Calculated properties

zircon-type HfSiO4, B–Si complex (B_Si–Si_Hf), charge -2, spin 1/2, about Cs symmetry, nucleus: O with 1 B at 1.54 Å, 1 Si at 1.75 Å and 1 Hf at 2.20 Å, 1.75 Å from the atom with the most spin, mean of 2 alike
functional: r2SCAN on HSE06 geometries
nuclear quadrupole coupling constant of ¹⁷O: 4.55 MHz
spin-up minus spin-down electron count in the atom's Voronoi cell: 0.028 electrons

H-covered Ru(0001) (θ = 1 ML, fcc sites), surface Ru atom (bonded to 3 H and 9 Ru, and to Si of the adsorbate; 0.1 Å above the adsorbate-free surface's top heavy atom) beside intact adsorbed SiH3(NMe2), areal coverage of 0.99 per square nanometer
functional: r2SCAN on r2SCAN+rVV10 geometries
Bader effective charge of ruthenium in the ground state: 0.21 e
Bader atomic charge q(Ru) in the core-hole final state, hole charge counted: -0.09 e